w-BN (space group P6_3mc)
functional: r2SCAN+rVV10
remark: or more
electrons' least distance to the next band, among the states near their edge: 5.00 eV
electrons' distance to the next band at their edge: 5.00 eV

monoclinic CsGaSe2 (space group C2/m)
functional: r2SCAN+rVV10
electrons' least distance to the next band, among the states near their edge: 0.54 eV
electron mass in the lightest direction: 0.42 mₑ
electron mass in the heaviest direction: 1.74 mₑ
distance from the electrons' edge to the other spin's: 0.00 eV
electrons' distance to the next band at their edge: 0.69 eV
holes' least distance to the next band, among the states near their edge: 0.06 eV